DFT results

formula	symmetry	theory	ε$_2$^inter(3 eV)	ε$_2$^inter(5 eV)
Zn$_3$Pt$_2$Pd$_3$	Immm	r2SCAN	10	6.0